First-principles data

- interstitial H in amorphous InGaZnO4, charge +1, as a hydroxyl whose O is bonded to Zn at 2.03 Å, In at 2.19 Å, Zn at 2.42 Å, with the next O 1.94 Å from H: r²SCAN (remark: a learned potential made the glass; this method's wavenumbers just missed their lab check) harmonic O-H stretching frequency 3473 cm^-1, d_O-H 0.977 Å, Bader charge of the hydrogen atom 0.57 e
- interstitial H in amorphous In2O3, charge +1, as a hydroxyl whose O is bonded to In at 2.10 Å, In at 2.27 Å, In at 2.48 Å, with the next O 2.02 Å from H: r²SCAN (remark: a learned potential made the glass; this method's wavenumbers just missed their lab check) harmonic O-H stretching frequency 3582 cm^-1, d_O-H 0.973 Å, Bader charge of the hydrogen atom 0.57 e
- H interstitial in amorphous In-Ga-Zn-O (In:Ga:Zn = 2:3:1), charge -1, as a hydroxyl whose O is bonded to Zn at 2.02 Å, In at 2.29 Å, In at 2.34 Å, with the next O 1.66 Å from H: r²SCAN (remark: a learned potential made the glass; this method's wavenumbers just missed their lab check) harmonic O-H stretching frequency 3255 cm^-1, d_O-H 0.985 Å, Bader charge of the hydrogen atom 0.58 e
- interstitial H in amorphous Ga-Zn oxide (Ga:Zn = 1:2), charge +1, as a hydroxyl whose O is bonded to Zn at 1.90 Å, Zn at 1.94 Å, Zn at 2.22 Å, with the next O 1.64 Å from H: r²SCAN (remark: a learned potential made the glass; this method's wavenumbers just missed their lab check) harmonic O-H stretching frequency 2967 cm^-1, d_O-H 1.004 Å, Bader charge of the hydrogen atom 0.64 e
- H_i in a-In-Ga-O (In:Ga = 1:2), charge -1, as a hydroxyl whose O is bonded to Ga at 1.97 Å, Ga at 1.98 Å, In at 2.42 Å, with the next O 1.75 Å from H: r²SCAN (remark: a learned potential made the glass; this method's wavenumbers just missed their lab check) harmonic O-H stretching frequency 3101 cm^-1, d_O-H 0.998 Å, Bader charge of the hydrogen atom 0.62 e
- interstitial H in amorphous Sn-Zn oxide (Sn:Zn = 1:2), charge +1, as a hydroxyl whose O is bonded to Zn at 1.98 Å, Sn at 2.15 Å, Zn at 2.29 Å, with the next O 1.74 Å from H: r²SCAN (remark: a learned potential made the glass; this method's wavenumbers just missed their lab check) harmonic O-H stretching frequency 3277 cm^-1, d_O-H 0.988 Å, Bader charge of the hydrogen atom 0.60 e
- H interstitial in amorphous In-Ga-Zn-O (In:Ga:Zn = 3:1:2), charge +1, as a hydroxyl whose O is bonded to In at 2.21 Å, In at 2.21 Å, In at 2.21 Å, with the next O 1.64 Å from H: r²SCAN (remark: a learned potential made the glass; this method's wavenumbers just missed their lab check) harmonic O-H stretching frequency 3031 cm^-1, d_O-H 0.999 Å, Bader charge of the hydrogen atom 0.62 e
- H interstitial in amorphous In-Ga-Zn-O (In:Ga:Zn = 10:1:1), charge -1, as a hydroxyl whose O is bonded to Ga at 1.95 Å, In at 2.40 Å, In at 2.58 Å, with the next O 1.92 Å from H: r²SCAN (remark: a learned potential made the glass; this method's wavenumbers just missed their lab check) harmonic O-H stretching frequency 3298 cm^-1, d_O-H 0.989 Å, Bader charge of the hydrogen atom 0.61 e
- H_i in a-In-Zn-O (In:Zn = 1:1), charge +1, as a hydroxyl whose O is bonded to In at 2.15 Å, In at 2.24 Å, In at 2.36 Å, with the next O 1.36 Å from H: r²SCAN (remark: a learned potential made the glass; this method's wavenumbers just missed their lab check) harmonic O-H stretching frequency 1907 cm^-1, d_O-H 1.065 Å, Bader charge of the hydrogen atom 0.63 e
- interstitial H in amorphous Ga-Zn oxide (Ga:Zn = 2:1), charge -1, as a hydroxyl whose O is bonded to Ga at 2.10 Å, Ga at 2.10 Å, Ga at 2.13 Å, with the next O 1.61 Å from H: r²SCAN (remark: a learned potential made the glass; this method's wavenumbers just missed their lab check) harmonic O-H stretching frequency 2846 cm^-1, d_O-H 1.010 Å, Bader charge of the hydrogen atom 0.61 e
- H interstitial in amorphous In-Ga-Zn-O (In:Ga:Zn = 1:2:1), charge +1, as a hydroxyl whose O is bonded to Ga at 1.99 Å, Zn at 2.25 Å, In at 2.28 Å, with the next O 1.59 Å from H: r²SCAN (remark: a learned potential made the glass; this method's wavenumbers just missed their lab check) harmonic O-H stretching frequency 2922 cm^-1, d_O-H 1.003 Å, Bader charge of the hydrogen atom 0.62 e
- H_i in a-In-Ga-O (In:Ga = 1:1), charge -1, as a hydroxyl whose O is bonded to In at 2.11 Å, In at 2.12 Å, with the next O 1.61 Å from H: r²SCAN (remark: a learned potential made the glass; this method's wavenumbers just missed their lab check) harmonic O-H stretching frequency 3177 cm^-1, d_O-H 0.989 Å, Bader charge of the hydrogen atom 0.61 e
- H interstitial in amorphous In-Ga-Zn-O (In:Ga:Zn = 1:3:2), charge +1, as a hydroxyl whose O is bonded to Ga at 1.83 Å, Zn at 1.92 Å, with the next O 1.82 Å from H: r²SCAN (remark: a learned potential made the glass; this method's wavenumbers just missed their lab check) harmonic O-H stretching frequency 3393 cm^-1, d_O-H 0.981 Å, Bader charge of the hydrogen atom 0.63 e
- interstitial H in amorphous In-Ga-Sn-Zn oxide (In:Ga:Sn:Zn = 2:1:1:2), charge +1, as a hydroxyl whose O is bonded to Zn at 2.00 Å, Zn at 2.10 Å, Zn at 2.18 Å, with the next O 1.8 Å from H: r²SCAN (remark: a learned potential made the glass; this method's wavenumbers just missed their lab check) harmonic O-H stretching frequency 3288 cm^-1, d_O-H 0.988 Å, Bader charge of the hydrogen atom 0.61 e
- interstitial H in amorphous Ga2O3, charge +1, as a hydroxyl whose O is bonded to Ga at 1.85 Å, Ga at 1.94 Å, with the next O 1.52 Å from H: r²SCAN (remark: a learned potential made the glass; this method's wavenumbers just missed their lab check) harmonic O-H stretching frequency 2856 cm^-1, d_O-H 1.008 Å, Bader charge of the hydrogen atom 0.63 e
- H interstitial in amorphous In-Ga-Zn-O (In:Ga:Zn = 5:1:6), charge -1, as a hydroxyl whose O is bonded to Zn at 1.96 Å, Zn at 1.97 Å, Zn at 2.43 Å, with the next O 1.63 Å from H: r²SCAN (remark: a learned potential made the glass; this method's wavenumbers just missed their lab check) harmonic O-H stretching frequency 3022 cm^-1, d_O-H 0.999 Å, Bader charge of the hydrogen atom 0.61 e
- H interstitial in amorphous In-Ga-Zn-O (In:Ga:Zn = 4:1:1), charge -1, as a hydroxyl whose O is bonded to In at 2.18 Å, In at 2.21 Å, with the next O 2.68 Å from H: r²SCAN (remark: a learned potential made the glass; this method's wavenumbers just missed their lab check) harmonic O-H stretching frequency 3332 cm^-1, d_O-H 0.980 Å, Bader charge of the hydrogen atom 0.49 e
- H_i in a-In-Ga-O (In:Ga = 2:1), charge -1, as a hydroxyl whose O is bonded to In at 2.11 Å, Ga at 2.18 Å, In at 2.29 Å, with the next O 2.09 Å from H: r²SCAN (remark: a learned potential made the glass; this method's wavenumbers just missed their lab check) harmonic O-H stretching frequency 3512 cm^-1, d_O-H 0.978 Å, Bader charge of the hydrogen atom 0.61 e
- H interstitial in amorphous In-Ga-Zn-O (In:Ga:Zn = 1:1:4), charge -1, as a hydroxyl whose O is bonded to In at 2.27 Å, In at 2.32 Å, In at 2.44 Å, with the next O 1.61 Å from H: r²SCAN (remark: a learned potential made the glass; this method's wavenumbers just missed their lab check) harmonic O-H stretching frequency 2916 cm^-1, d_O-H 1.004 Å, Bader charge of the hydrogen atom 0.61 e
- interstitial H in amorphous Ga-Zn oxide (Ga:Zn = 5:1), charge -1, as a hydroxyl whose O is bonded to Ga at 1.91 Å, Zn at 1.91 Å, with the next O 1.81 Å from H: r²SCAN (remark: a learned potential made the glass; this method's wavenumbers just missed their lab check) harmonic O-H stretching frequency 3478 cm^-1, d_O-H 0.977 Å, Bader charge of the hydrogen atom 0.61 e
- interstitial H in amorphous Ga-Zn oxide (Ga:Zn = 1:1), charge +1, as a hydroxyl whose O is bonded to Ga at 1.83 Å, Ga at 1.92 Å, with the next O 1.57 Å from H: r²SCAN (remark: a learned potential made the glass; this method's wavenumbers just missed their lab check) harmonic O-H stretching frequency 2736 cm^-1, d_O-H 1.013 Å, Bader charge of the hydrogen atom 0.64 e
- H interstitial in amorphous In-Ga-Zn-O (In:Ga:Zn = 5:1:3), charge -1, as a hydroxyl whose O is bonded to Zn at 1.91 Å, Zn at 1.97 Å, Zn at 2.12 Å, with the next O 1.57 Å from H: r²SCAN (remark: a learned potential made the glass; this method's wavenumbers just missed their lab check) harmonic O-H stretching frequency 2861 cm^-1, d_O-H 1.007 Å, Bader charge of the hydrogen atom 0.64 e
- H_i in a-In-Zn-O (In:Zn = 1:3), charge -1, as a hydroxyl whose O is bonded to Zn at 1.93 Å, Zn at 2.06 Å, In at 2.34 Å, with the next O 1.85 Å from H: r²SCAN (remark: a learned potential made the glass; this method's wavenumbers just missed their lab check) harmonic O-H stretching frequency 3333 cm^-1, d_O-H 0.983 Å, Bader charge of the hydrogen atom 0.58 e
- H interstitial in amorphous In-Ga-Zn-O (In:Ga:Zn = 2:1:2), charge -1, as a hydroxyl whose O is bonded to Zn at 2.10 Å, In at 2.19 Å, In at 2.19 Å, with the next O 1.67 Å from H: r²SCAN (remark: a learned potential made the glass; this method's wavenumbers just missed their lab check) harmonic O-H stretching frequency 3081 cm^-1, d_O-H 0.995 Å, Bader charge of the hydrogen atom 0.61 e